Computed values

Task: estimate the rev-vdW-DF2 result for the reaction Ni(acac)2* + H* → Ni(acac)* + Hacac* on Ni/Si-terminated NiSi(111) (Hacac: acetylacetone (enol), acac: acetylacetonate) (remark: this method puts whole depositions too far uphill; an adsorbed state has a lower form, perhaps behind a barrier).
Answer: reaction energy with each species adsorbed separately -1.57 eV

Q: What does r2SCAN+rVV10//rev-vdW-DF2 give for Mo(cyclo[CCHCHCHCH])(CH2CHCH2)(CO)2 adsorbed on Mo(110) (remark: the same calculation in rev-vdW-DF2 missed its lab check)?
A: The formation energy (reference phases: Mo(s), CH4(g), H2O(g), H2(g)) is 8.44 eV.

Q: What does r²SCAN give for interstitial B at the coincidence interface of C54 TiSi2(001) with bcc Ta(110) (one solute atom per 1.18 nm², matched at 6:15 surface cells, rotated by 10.7°, Ta strained by 1.6% and 0.2%, with a the shortest axis and c the longest) (remark: this method missed its lab check; an idealized interface, with no sites tried inside the Ta; the conductor would break within itself first)?
A: The Rice-Wang embrittlement energy per solute atom, signed negative for embrittlers and positive for cohesion enhancers, solute ending up on the TiSi2 fracture surface is 0.24 eV and the change in Griffith work of interfacial separation due to the solute, per unit area, solute on the TiSi2 free surface after cleavage is 0.03 J/m^2.

Q: What does HSE06 on r2SCAN geometries give for an O atom (bonded to 2 In and 2 Zn; 2.97 Å from the defect) at interstitial H (charge -1; as H on metal; nearest metals Zn at 1.6 Å, In at 1.9 Å, In at 2.9 Å, Zn at 3.1 Å and In at 3.5 Å) in amorphous indium-zinc oxide (5:1 In:Zn) (remark: such values missed their lab check; a learned potential made the glass; usually not the lowest form at this charge; the sign means little, as η is near 1)?
A: The ¹⁷O NMR quadrupolar coupling parameter C_Q is -1.97 MHz.

Task: estimate the r²SCAN result for copper solute at the Σ11[1-10](113) symmetrical tilt grain boundary in face-centered cubic iridium (substituting on the most open Ir site, one solute atom per 0.86 nm²) (remark: this method missed its lab check).
Answer: segregation energy ΔE_seg from a bulk Ir substitutional site (negative if bound) -0.13 eV

Task: estimate the ωB97M-V/SMD//B3LYP-D4 result for Si–O bond scission by the OH⁻ ion in water for the SiH2(OH)–OSiH3 cluster model of hydrogen silsesquioxane (HSQ) (3 further explicit waters, etchant at 1 mol/L, associative path) (remark: this method missed its lab check).
Answer: gas-phase electronic contribution to the activation free energy at 25 °C 41.7 kJ/mol, continuum solvation term of the activation Gibbs energy ΔG‡ at 25 °C 12.4 kJ/mol, ΔZPE‡ at 25 °C -9.0 kJ/mol, thermal enthalpy contribution to ΔG‡ at 25 °C -4.2 kJ/mol and entropy term (-TΔS) of the free energy barrier at 25 °C 7.9 kJ/mol

Q: What does RPBE//rev-vdW-DF2 give for H2O* + Br* → HBr* + OH* on the Si-terminated (10-11) surface of hexagonal MoSi2 (remark: the surface itself rearranges)?
A: The reaction barrier referenced to the separately adsorbed reactants is 0.58 eV.

Q: What does harmonic transition-state theory on rev-vdW-DF2 give for the surface reaction Al(C2H5)2* + RhCl3* ⟶ Al(C2H5)2Cl* + RhCl2* on the Al/Rh-terminated RhAl(110) slab (remark: this method missed its lab check on barriers; no saddle, as the path falls straight to the products)?
A: The log10 of the reverse rate coefficient in s⁻¹ per surface site at 300 °C, for unit coverages of the reacting species is 5.2.

Task: estimate the r²SCAN result for the Σ3(55-1)/(117)[1-10] asymmetric tilt GB in diamond cubic C (remark: not checked against measurements).
Answer: bulk cleavage energy on the grain boundary planes 10.90 J/m^2

Task: estimate the r2SCAN+rVV10 result for the reaction FC6H4NH2 → C6H5FN* + H* (by N-H scission) on clean Cu(111) (0.88 nm² cell).
Answer: partial charge of the reacting N atom at the transition state from Bader analysis -1.12 e and partial charge of the reacting H atom at the transition state from Bader analysis -0.03 e

Task: estimate the r²SCAN result for BAs (F-43m) (in tension along [110], other stresses relaxed).
Answer: true stress σ at a tensile strain of 15% 29.1 GPa, true stress σ at a tensile strain of 17.5% 31.1 GPa, true stress σ at a tensile strain of 20% 32.5 GPa, true stress σ at a tensile strain of 22.5% 33.3 GPa, true stress σ at a tensile strain of 25% 33.5 GPa and true stress σ at a tensile strain of 27.5% 33.1 GPa

Q: What does DD-r2SCAN give for an oxygen divacancy (V(O)–V(O)) in o-HfO2 (Pca21) (in its lowest form at each charge) (remark: the pair may not be bound; not checked against measurements)?
A: The relaxation volume of the defect with charge +4, electron chemical potential at the VBM is 0.0 Å^3, the relaxation volume in charge state +4 with the Fermi level at the conduction band minimum is 7.2 Å^3, the formation energy shift per percent of tensile biaxial (001) strain, q = +4, at EF = EV is 51 meV/% and the rate of change of formation energy with axial tensile strain, stress applied along [100] only, charge +4, electron chemical potential at the valence band maximum is 24 meV/%.